First-principles data

When the Bi self-interstitial in Bi₁₄O₁₆(SeO₄)₅ [C2] is calculated with r²SCAN with HSE06 band edges, the (3+/+) defect level above the top of the valence band is 2.22 eV and the (3+/+) defect level below the bottom of the conduction band is 1.64 eV. When an O vacancy in Bi₄Ta₂O₁₁ [P-1] (site 2i at 0.48 0.45 0.69) is calculated with DD-RSH-CAM (remark: further charges may be stable), the (2+/0) defect level above the top of the valence band is 3.27 eV and the (2+/0) defect level below the bottom of the conduction band is 1.40 eV. We ran HSE06 hybrid DFT on interstitial H in Cd2ZnTe2Se [Cmc21] and found that its (+/-) defect level above the top of the valence band is 1.22 eV and its (+/-) defect level below the bottom of the conduction band is 0.53 eV. When Bi vacancy in Bi12TiO20 [I23] is calculated with r²SCAN with HSE06 band edges, the (2+/+) defect level above the top of the valence band is 0.57 eV, the (2+/+) defect level below the bottom of the conduction band is 2.96 eV, the (+/0) defect level above the top of the valence band is 1.12 eV and the (+/0) defect level below the bottom of the conduction band is 2.41 eV. When substitutional Co on the Zn site in ZnGaAsS [R3m] is calculated with HSE06 hybrid DFT, the (0/-) defect level above the top of the valence band is 1.51 eV and the (0/-) defect level below the bottom of the conduction band is 0.41 eV. We ran r2SCAN meta-GGA on a N vacancy neighboring substitutional S on the N site in cubic boron nitride (remark: S_N–v_N can rearrange into a lower defect; at or just beyond a band edge in HSE06) and found that its (3+/2+) defect level above the top of the valence band is -0.73 eV. We ran HSE06 hybrid DFT on the Ga self-interstitial in defect chalcopyrite zinc gallium selenide [I-4] and found that its (3+/+) defect level above the top of the valence band is 1.51 eV, its (3+/+) defect level below the bottom of the conduction band is 1.01 eV, its (+/0) defect level above the top of the valence band is 2.49 eV and its (+/0) defect level below the bottom of the conduction band is 0.03 eV. When a S vacancy in ordered Hg₀.₅Zn₀.₅S [Pmn2₁] (site 2a at 0 0.11 0.61) is calculated with DD-RSH-CAM, the (2+/0) defect level above the top of the valence band is 0.83 eV and the (2+/0) defect level below the bottom of the conduction band is 1.06 eV.